Ag1 Au1 Ca1 in Imm2, #44 was studied in r2SCAN, where its colour CIELAB (L*) equals 87, its colour CIELAB (a*) equals -5, its colour CIELAB (b*) equals 5 and its colour CIELAB (C*) equals 7.